Calculated properties

* wurtzite aluminum nitride, arsenic incorporated on the nitrogen sublattice, charge 0, atom: Al with 3 N at 1.87 to 1.88 Å and 1 As at 2.23 Å, 2.2 Å from the defect: PBEsol ΔSCF on r2SCAN geometries (remark: such values missed their lab check, which had only other elements) change in aluminum 2p binding energy from its perfect-crystal value -0.46 eV
* antipolar orthorhombic (Pbca) Hf0.5Zr0.5O2 with Er on 12.5% of the cation sites and compensating vacancies on 3.12% of the O sites, stress-free, one quasi-random Hf14Zr14Er4O62 cell: HSE06 on r2SCAN+rVV10 geometries (remark: not checked against measurements; 4f levels left out) HOMO energy relative to the polar Pca2_1 phase, anion-aligned -0.08 eV, CBO with respect to the polar Pca21 phase, aligned at the anions -0.07 eV
* orthorhombic Hf₀.₅Zr₀.₅O₂ sandwiched between two TiN(111) electrodes with 5.6 extra O/nm², La on Hf's site (2.8 Å into the orthorhombic Hf0.5Zr0.5O2 from the electrode's outer plane that the polarization points towards; nearest its centre are La at 0.0 Å, O at 2.2 Å and O at 2.3 Å) in a stack: PBEsol on r2SCAN geometries (remark: atoms' shifts narrowly missed their lab check; one small model of the interface; the oxide has a head-to-head domain wall) defect-induced O 1s core-level binding-energy shift without final-state effects, for an individual atom 2.7 Å from the defect centre -0.01 eV, defect-induced Ti 2p core-level binding-energy shift without final-state effects, for an individual atom 3.0 Å from the defect centre -0.19 eV, change in Zr 3d binding energy on introducing the defect (initial-state model, single-atom value, 3rd highest among 3 kinds of site 3.4 Å from the defect centre) -0.29 eV, defect-induced Zr 3d BE shift without final-state effects (one atom 3.4 Å from the defect center, 2nd highest signed value of the 3 site types there) -0.15 eV, defect-induced chemical shift of the zirconium 3d binding energy (initial state, one atom, highest value among 3 environments at 3.4 Å from the defect centre) -0.07 eV, defect-induced Hf 4f core-level binding-energy shift without final-state effects, for an individual atom 3.4 Å from the defect centre -0.08 eV
* the gas-phase ion-pair formation e⁻ + SiEt3 → SiEt2⁻ + C2H5⁺ + e⁻: PBE0-D3(BJ)//ωB97X-D3(BJ) (remark: not checked against measurements) thermodynamic energy threshold E_thr at 0 K 10.13 eV
* S substituting for Ni at the Σ9 (221)[1-10] symmetric tilt grain boundary in CsCl-type NiAl, solute on the Ni site 1.8 Å away from the interface plane, boundary area of 0.74 nm² per solute atom: DFT-r2SCAN (remark: not checked against measurements) bulk-to-segregation-site energy difference for the solute, substitutional in bulk NiAl as reference (negative = exothermic segregation) -0.48 eV
* alpha-aluminum fluoride [R-3c, No. 167], chromium interstitial: DD-RSH-CAM (remark: a lower state may be missing; less sure for a partly filled d or f shell; the host's gap may be too wide; this method missed its lab check) trap level Et − Ev (+1/+2) 9.15 eV, trap depth Ec − Et (+1/+2) 6.37 eV, trap level Et − Ev (−3/−2) 14.96 eV, trap depth Ec − Et (−3/−2) 0.56 eV
* otherwise hydrogen-terminated Si(001) 2x1 surface, reaction SnCl4(g) → SnCl3* + Cl* (dissociative adsorption; SnCl3 goes to the Ge atom and Cl to the Si atom) at the two atoms of one dimer (bare Si and bare Ge), 2.36 nm² supercell: r2SCAN+rVV10 new Sn-Ge bond length in the product 2.61 Å, new Cl-Si bond length in the product 2.07 Å
* the gas-phase dissociative ionization e⁻ + TaCl4(O2CH) → TaCl3(O2CH) + Cl⁺ + 2 e⁻: PBE0-D3(BJ)//ωB97X-D3(BJ) (remark: not checked against measurements) thermodynamic energy threshold E_thr at 0 K 16.80 eV